DFT results

* BaAs$_{2}$ (Pc, #7), lead replacing arsenic (site 4 of 6), 1 in 24: PBEsol (remark: doubtful) M$_{tot}$ per cell 0.291 μ_B, largest local spin magnetic moment μ$_{spin}$ 0.032 μ_B
* Ga$_{2}$Te$_{5}$ (digallium pentatelluride) (I4/m, #87), vanadium replacing gallium, 1 in 8: Hartree-Fock M$_{tot}$ per cell 2 μ_B, largest local spin magnetic moment μ$_{spin}$ 2.115 μ_B
* Mg2Cd3Se2Te3 (I-4m2), Na substituting for Mg, 1 in 6: PBEsol (remark: doubtful) M$_{tot}$ per cell 0.120 μ_B, largest local spin magnetic moment μ$_{spin}$ 0.026 μ_B
* rutile tin dioxide, manganese replacing tin, 1 in 8: PBEsol M$_{tot}$ per cell 3 μ_B, largest local spin magnetic moment μ$_{spin}$ 2.557 μ_B